Calculated properties

HSE06 on r2SCAN geometries run on amorphous ternary oxide containing indium and gallium in a mole ratio of 2 to 1, O atom (bonded to 3 In at 2.05 to 2.18 Å), pristine structure from quench run 6 (remark: such values missed their lab check; a learned potential made the glass) finished: nuclear quadrupole coupling constant C_Q of ¹⁷O = 5.54 MHz
r2SCAN molecular dynamics run on bare Cu(111) plus 9.1 Cl/nm², one impact of a neutral 25 eV Ar atom, incident along the surface normal, impact point 0.1 Å from the centre of the widest gap among the topmost atoms, path 0.09 Å from Cu at 0.5 Å below the top and 1.39 Å from Cu at 2.5 Å below the top, substrate at 0 K, depths relative to the highest host atom, positive downward (remark: the total energy wasn't well conserved; one trajectory, not a mean) finished: net potential-energy increase ΔEp after 516.5 fs = 5.10 eV
RPBE//r2SCAN+rVV10 run on bare (001) surface of monoclinic WO3, etch step *W + *OH + HF(g) → *W-F + H2O(g) (HF turning OH into H2O; once the site has reacted with 1 HF), 1.08 nm² slab cell (remark: not checked against measurements) finished: adsorption energy of the unreacted molecule (negative = exothermic) = -0.15 eV, overall reaction energy, separated reactants to separated products = 1.35 eV, overall reaction energy at the most favorable site found, separated reactants to separated products = -0.01 eV, energy of the adsorbed product state with respect to the separated reactants = -0.10 eV
r2SCAN meta-GGA run on O vacancy near the interface of orthorhombic HfO2(100) on amorphous Al2O3, 4.2 Å into the amorphous Al2O3 from interface 1, at a site bonded to 3 Al, Fermi level at the VBM of orthorhombic HfO2, against O2 molecules (remark: one site in one model; not checked against measurements) finished: defect formation energy E_f for q = +1 = 3.93 eV, defect formation energy E_f for q = 0 = 6.84 eV
r2SCAN meta-GGA run on aluminum(III) oxide (Al2O3), lattice Al atom given an initial recoil energy, corundum, CN = 6 (O), 190 atoms, 0 K, one run with E_PKA = 39.1 eV, direction [0.22 -0.47 0.25 1], 41° off a PKA-to-ligand vector, impact parameter b = 0.7 Å to Al 2.6 Å ahead (remark: not checked against measurements) finished: maximum potential energy along the trajectory relative to the perfect crystal = 25.54 eV
ωB97M-V//r2SCAN+rVV10 run on clean monoclinic HfO2(-111) substrate after NH adsorption, adsorbed as the whole molecule, 0.76 per square nanometre (remark: not checked against measurements) finished: adsorption energy, negative when adsorption is favourable = -2.42 eV
RPBE run on C_3≡Si• defect near the interface of SiO2 on the polar faces of 4H-SiC, 0.8 Å into the 4H-SiC from interface 1, the Si face, (0001), of 4H-SiC against SiO2, total charge 0, reaction: Si-H + H′2 → Si-H′ + HH′ (remark: one path at one site in one model; an end point may not be fully relaxed; the products have a lower arrangement; the same calculation in HSE06 missed its lab check) finished: ΔE of the final state (reference: passivated site alone at q = 0 and free H2) = 0.41 eV
RPBE on rescaled r2SCAN geometries run on trigonal Ni2Al3 (space group P-3m1, no. 164), Cl bound to the Ni vacancy (remark: not checked against measurements; the lowest interstitial has a host atom off its site, which may take a high barrier to reach; in the undisturbed crystal it would dissolve less, bind to vacancies much more strongly and perhaps move faster) finished: log10 of the vacancy concentration per host atom required to trap 50% of the Cl at 100 °C = -17.1, log10 of the vacancy concentration per host atom required to trap 50% of the Cl at 400 °C = -9.3, log10 of the vacancy concentration per host atom required to trap 50% of the Cl at 800 °C = -5.7
LAK on r2SCAN geometries run on amorphous ternary oxide containing indium and zinc in a mole ratio of 1 to 3, Zn atom (bonded to 4 O; 3.77 Å from the defect) at an O vacancy (charge +2; the missing O was bonded to 1 In and 3 Zn; nearest metals Zn at 2.1 Å, Zn at 2.1 Å, In at 2.5 Å, Zn at 2.8 Å and In at 3.3 Å) (remark: such values missed their lab check; a learned potential made the glass) finished: QCC C_Q for Zn-67 = -25.9 MHz
rev-vdW-DF2 run on single cobalt solute atom on a substitutional site 3.0 Å below the (10-10) surface of ruthenium (remark: this method missed its lab check on pure metals; its moment differs between functionals, so its structure may too; a lower magnetic state may have been missed; reference state: its moment differs between functionals, so its structure may too; reference state: a lower magnetic state may have been missed) finished: energy of segregation from the corresponding site 4.6 Å deep to this site (negative if favorable) = 0.08 eV
r2SCAN meta-GGA run on Hf at the Cu(111)/TaN(0001) coincidence interface with Ta-terminated WC-type TaN, solute replacing the most open Cu atom, one per 0.66 nm², 4:3 surface-cell coincidence, 30° rotation, strain on TaN -0.6% and -0.6% (remark: not checked against measurements; an idealized interface, with no sites tried inside the TaN) finished: energy of the segregated solute minus that of the solute on a substitutional site in bulk Cu = -0.16 eV
r2SCAN+rVV10 run on CF3C(OH)=CHC(O)CF3 adsorbed on the bare Pt(111) surface, adsorbed as the whole molecule, 0.94 per square nanometre finished: energy cost of deforming the surface to its adsorbed geometry = 0.39 eV, deformation energy of the adsorbate = 1.97 eV, E_int between the deformed adsorbate and surface = -4.02 eV, nonlocal dispersion contribution to the adsorption energy = -0.88 eV
rev-vdW-DF2 run on hydroxylated α-cristobalite SiO2(101) (single silanols, 4.9 OH/nm²), band of the bend of OH bonded to B (mixed with the B-O stretch of OH bonded to B; the lower in wavenumber of 2 such; one mode per cell) at the reacting site before the step B-O-H* + HfCl4 → B-O-HfCl3* + HCl (earlier: BCl3 binds at O-H and loses Cl as HCl, then H2O replaces the grafted group's Cl with OH, releasing HCl (twice)), 1.6 nm² per periodic cell (remark: such values missed their lab check in r2SCAN+rVV10) finished: ν̃_harm = 1022 cm⁻¹
CCSD(T)//ωB97X-D3(BJ) run on gas-phase dissociation AsCl2(OiPr) → AsCl2 + OiPr (remark: not checked against measurements) finished: energy required to break the bond at T = 0 K = 3.39 eV
GGA-PBEsol run on polar orthorhombic (Pca21) ZrO2 with Y on 12.5% of the cation sites and compensating vacancies on 3.12% of the O sites, (001) film at -2% biaxial strain, one quasi-random Zr28Y4O62 cell, single domain, axis 1 the long one and 3 along the polarization as counted from fluorite (remark: not checked against measurements; a more distorted form of the stress-free polar phase is lower; linear only in small strains; functionals disagree widely) finished: piezoelectric tensor element e33 = 0.70 C/m²
LAK on r2SCAN geometries run on amorphous oxide with a metal composition of In:Ga:Zn = 1:1:2, Ga atom (bonded to 4 O; 3.76 Å from the defect) at interstitial H (charge -1; as a hydroxyl; nearest metals Zn at 2.4 Å, Zn at 2.5 Å, Zn at 2.5 Å, Ga at 2.5 Å and Zn at 2.9 Å) (remark: such values missed their lab check; a learned potential made the glass; it may ionize in a larger cell; metals trap two of the electrons, and in HSE06 such forms are almost never as stable as charge +1) finished: ⁷¹Ga quadrupole coupling constant (C_Q) = -10.2 MHz
r2SCAN meta-GGA run on amorphous oxide with a metal composition of In:Ga:Zn = 10:1:1, O atom (bonded to 4 In; 2.88 Å from the defect) at an O vacancy holding two H (charge +2; as one H on metal and a hydroxyl; the missing O was bonded to 2 In and 1 Ga; nearest metals Ga at 1.8 Å, In at 2.0 Å, In at 2.3 Å, In at 3.2 Å and In at 3.5 Å) (remark: such values missed their lab check; a learned potential made the glass; the sign means little, as η is near 1) finished: nuclear quadrupole coupling constant C_Q of ¹⁷O = 2.26 MHz, EFG asymmetry parameter η = 0.90
PBEsol ΔSCF on r2SCAN+rVV10 geometries run on hydroxylated m-ZrO2(-111) at a bridging OH coverage of 4.5 nm⁻², Si atom (bonded to H and 3 N) of intact adsorbed SiH(NMe2)3, surface coverage 0.75 nm⁻² (remark: its lab check passed, but had no case like this; a bond of the surface opens) finished: Si 2p3/2 core ionization energy (relative to the vacuum level of the surface with no adsorbate, calibrated using one experimental peak) = 106.33 eV
RPBE//rev-vdW-DF2 run on CH3NC(CH3)N(ads) → CH3CNCH3(ads) + N(ads) on NiSi(010) (Ni/Si termination, b < a < c) finished: energy barrier for the surface reaction from the adsorbed initial state = 1.15 eV
HISS run on rhombohedral lanthanum aluminium oxide (space group R-3c, no. 167), substitutional strontium impurity at the lanthanum site, M_tot = 1 μ_B at q = 0, M_tot = 0 μ_B at q = -1 (remark: such values missed their lab check) finished: ħΩ (charge 0, 0/-1 configuration coordinate) = 28 meV, lattice relaxation energy in charge state -1, starting from the relaxed structure of charge state 0 = 1.30 eV, SHR in charge state -1, from the geometry of charge state 0 = 36, ħΩ (charge -1, 0/-1 configuration coordinate) = 31 meV, emission FWHM at 0 K for electron capture in charge state 0 = 0.56 eV
r2SCAN+rVV10 run on layered hexagonal (held flat) AlN with Zn on 16.7% of the cation sites and Si on 16.7% of the cation sites, clamped to the wurtzite phase's (0001) plane at -2% biaxial strain, one quasi-random Al32Zn8Si8N48 cell finished: effective coordination number (ECN) of Al = 3.3, mean interatomic distance from Al to its bonded neighbors = 1.791 angstrom, effective coordination number (ECN) of Zn = 3.1, mean interatomic distance from Zn to its bonded neighbors = 1.884 angstrom, effective coordination number (ECN) of Si = 3.3, mean interatomic distance from Si to its bonded neighbors = 1.684 angstrom
r2SCAN+rVV10//rev-vdW-DF2 run on reaction HI* + O* → OH* + I* on Al/Cu-terminated θ-CuAl2(101) (remark: the same calculation in rev-vdW-DF2 missed its lab check) finished: activation energy Ea (reference: reactants adsorbed separately) = 0.07 eV
r2SCAN meta-GGA run on amorphous oxide with a metal composition of In:Ga:Zn = 1:4:1, O atom (bonded to 2 In and 2 Ga; 3.51 Å from the defect) at interstitial H (charge -1; as a hydroxyl; nearest metals Ga at 2.3 Å, Ga at 2.5 Å, Ga at 2.5 Å, Ga at 2.6 Å and Ga at 2.7 Å) (remark: not checked against measurements; a learned potential made the glass; it may ionize in a larger cell; metals trap two of the electrons, and in HSE06 such forms are almost never as stable as charge +1; without the cell's charged background, about 0.2 eV higher per unit of positive charge; with the core hole its sign may differ) finished: O 1s binding energy shift in the initial-state approximation, relative to the O mean in the pristine film = 0.20 eV, defect-induced initial-state shift in the O 1s binding energy of the same atom = 0.05 eV
HSE06 hybrid DFT run on 4H-carborundum (space group P6_3mc, no. 186), pair made of a substitutional scandium impurity at the silicon site and an oxygen interstitial defect, 4H polytype, charge 0, spin 1/2, on the quasi-cubic site of Si, about Cs symmetry, nucleus: Si with 4 C at 1.84 to 1.93 Å, 4.8 Å from the atom with the most spin finished: local spin population from Voronoi analysis = 0.007 electrons, s-orbital spin population in the atom's PAW sphere = 0.001 electrons, p contribution to the site's PAW-sphere spin magnetisation = 0.004 electrons, atomic d spin population ρd (PAW sphere) = 0.002 electrons
r2SCAN meta-GGA run on 4H-SiC (P63mc) with O on 2.78% of the Si sites (1.3×10²¹ cm⁻³), periodic array of neutral dopants, site beside 4 C (hexagonal), at the undoped r2SCAN lattice, site symmetry m, no spin-orbit coupling (remark: not checked against measurements; another form is close in energy, and other methods may prefer it) finished: calculated mean energy of the in-gap dopant band (majority spin, VBM = 0) = 0.45 eV, calculated lowest energy of the dopant-induced majority-spin band in the gap, referenced to the top of the valence band = 0.27 eV, calculated majority-spin in-gap impurity band maximum above the valence band edge = 0.71 eV, degree of filling of the spin-majority impurity band in the forbidden gap = 100 %, proportion of the impurity-induced majority-spin gap states residing on oxygen = 21 %, fraction of the majority-spin in-gap impurity band localized on the nearest neighbors of O = 45 %
transition-state theory on RPBE with r2SCAN+rVV10's prefactor run on isolated Mg adatom at the A step of stepped Ir(111) (square microfacet) (remark: the same calculation in r2SCAN+rVV10 missed its lab check on barriers; only a scale, as the barrier is under 3 kT) finished: per-path rate constant for adatom hopping on the terrace at 250 °C = 2.8e+11 s⁻¹, per-path rate constant for adatom hopping on the terrace at 400 °C = 4.8e+11 s⁻¹
r2SCAN+rVV10 run on Ni_6 on bare CoSi2(111) terminated by a Si-Co-Si trilayer, no chemical reaction with the support (remark: this method missed its lab check; a larger cell may hold a lower, longer shape; rests on an intact structure that is metastable against reacting with the surface; the flat form isn't level) finished: relative energy of the upright or heaped isomer with respect to the flat-lying isomer = 2.13 eV
TASK on r2SCAN geometries run on ZnSe (F-43m) with Na on 3.12% of the Zn sites (6.9×10²⁰ cm⁻³), periodic array of neutral dopants, at the undoped r2SCAN lattice, no spin-orbit coupling (remark: not checked against measurements) finished: calculated undoped host band gap = 2.813 eV
binary-encounter-Bethe (BEB) theory on Hartree-Fock orbitals with an ωB97M-V threshold run on gaseous PbO2, name: lead dioxide (remark: not checked against measurements; too low, as an outer core shell is left out) finished: total electron-impact ionization cross section Q_ion(12 eV) = 0.205 Å², total electron-impact ionization cross section Q_ion(15 eV) = 1.01 Å², total electron-impact ionization cross section Q_ion(20 eV) = 2.49 Å²
rev-vdW-DF2 run on O-capped TiN(111), 1 ML O at next-layer N sites, H on one O in three, band of the antisymmetric Ti-O stretch of OH bonded to three Ti (mixed with the antisymmetric Ti-O stretch of O bonded to Mo and three Ti; 5 modes per cell) at the reacting site after the step O-H* + MoO2Cl2 → O-MoO2Cl* + HCl, 0.9 nm² per periodic cell (remark: not checked against measurements; an idealized termination; the product may have lower forms; less sure, as it couples to atoms that were held) finished: IR intensity per cell with the field normal to the surface = 0.2 km/mol
PBEsol + non-self-consistent spin-orbit coupling on rescaled r2SCAN geometries run on cubic gold dialuminide (AuAl2) (space group Fm-3m, no. 225), unsupported (110) film with a thickness of 2.34 nm, made, conduction along [1-10] at 300 K, 11 atomic planes thick (remark: not checked against measurements) finished: width-normalized ballistic conductance at ΔEF = -0.2 eV = 19.0 G₀/nm, width-normalized ballistic conductance at ΔEF = -0.1 eV = 18.4 G₀/nm, width-normalized ballistic conductance at ΔEF = +0.1 eV = 17.3 G₀/nm, width-normalized ballistic conductance at ΔEF = +0.2 eV = 16.9 G₀/nm
r2SCAN+rVV10//rev-vdW-DF2 run on W(C6H6)2 (g) + 18 CH3CH2OH (g) = W (s) + 18 CH3CHO (g) + 12 CH4 (g) (remark: this method missed its lab check, putting depositions too far uphill) finished: electronic energy of reaction = 1.40 eV, free energy change of the reaction at 200 °C, 1 bar of each gas = -9.00 eV, free energy change of the reaction at 300 °C, 1 bar of each gas = -10.74 eV, free energy change of the reaction at 400 °C, 1 bar of each gas = -12.48 eV